First-principles data

| Formula | Symmetry | System | Method | Remark | Result |
|---|---|---|---|---|---|
| 2H-MoSe₂ | P6₃/mmc | substitutional H on the Se site | r²SCAN+rVV10 | the spin is unsure | unpaired electrons (charge +1) 0.0; unpaired electrons (charge 0) 1; unpaired electrons (charge -1) 2; local moment on the H atom (charge 0, in its PAW sphere) -0.01 μB; local moment on the H atom (charge -1, in its PAW sphere) -0.02 μB |
| 4H-SiC(0001) surface whose top silicon atoms each carry one chemisorbed OH | - | surface O atom (bonded to H and Si, and to Hf of the adsorbate; donating an H bond to O; level with the adsorbate-free surface's top heavy atom; one of 3 alike) beside intact adsorbed HfBr4, surface coverage 1.02 nm⁻² | r²SCAN+rVV10 | an idealized termination | bond length O-H 0.98 Å; bond length O-Si 1.69 Å; bond length O-Hf (to the adsorbate) 2.29 Å; hydrogen-bond length from H to its acceptor (donated to O) 2.23 Å |
| adsorbed Mo(NH)F₅ on β-phase Mo₂N(001) with a mixed Mo–N termination | - | - | RPBE//rev-vdW-DF2 | the same calculation in rev-vdW-DF2 missed its lab check | formation energy (against Mo(s), HF(g), NH3(g) and H2(g)) -3.24 eV |
| V_OH defect (one H inside an O vacancy) in a-In-Ga-Zn-O with In:Ga:Zn = 1:1:2 | - | q = -1, H–Ga = 1.62 and 1.78 Å, nearest O at 2.48 Å from H | r2SCAN | a learned potential made the glass; this method's wavenumbers just missed their lab check | highest harmonic wavenumber of H 1814 cm-1; Bader charge of H -0.46 e |
| bare wurtzite ZnO(10-10) | - | ordered monolayer of the phosphonic acid C18H39O3P (R-PO(OH)2 → RPO3H* + H*, R = octadecyl, H* on a surface anion), 3.98 molecules per nm², 2 per cell | rev-vdW-DF2 | this kind of calculation missed its lab check; such changes were mostly too negative; a proton has passed between the heads, so the equation gives their average form | change in work function on coating (the step in the vacuum level, with no band bending) -0.33 eV |
| bare (001)-oriented monoclinic WO₃ surface | - | ordered monolayer of the thiol C12H26S (R-SH → RS* + H*, R = dodecyl, H* on a surface anion), surface density 3.69 molecules per nm², 2 in each cell | rev-vdW-DF2 | this kind of calculation missed its lab check; protons moved, so the layer isn't quite the equation's product | monolayer thickness (from the uncoated surface's top atom to the molecules', not counting H) 10.7 Å |
| first transition state in the aqueous cleavage of the Ge-Ge bond of Ge(GeH3)(OH)2-GeH3 (a cluster model of germanium) by H3PO4 | - | 3 further explicit waters, etchant at 1 mol/L, associative path; at this point: Ge-O forms and H transfer | B3LYP-D4/C-PCM | - | Ge-Ge distance (bond to the leaving group) 2.444 Å; magnitude of the imaginary frequency 55 cm-1; Ge-O distance (forming bond) 2.051 Å; angle between the forming bond and the bond to the leaving group 100 degrees |
| the reaction TiCl* → Ti* + Cl* on N/Ti-terminated TiN(100) | - | - | optB88-vdW//rev-vdW-DF2 | the same calculation in rev-vdW-DF2 missed its lab check | activation barrier from the adsorbed reactant 1.12 eV |